Computed values

## Y6C2OSe3 (C2/m, monoclinic)
r²SCAN results
perceptual lightness L*: 59
CIELAB red-green coordinate a*: -6
colour coordinate b*: 2
C*: 6

## V4Ru5Ge (P4/mmm, tetragonal)
r²SCAN results
atomic volume: 13.4 Å^3/atom

## BaNi2Al (Pmmn)
r²SCAN results
hyperbolic window width: 0.00 eV
mean imaginary part of the interband dielectric function from 800 to 2500 nm: 26

## La3SbAs2 (Immm, orthorhombic)
r2SCAN+rVV10 results
elastic tensor component C44: 27.5 GPa
elastic tensor component C55: 67.1 GPa
elastic tensor component C66: 28.2 GPa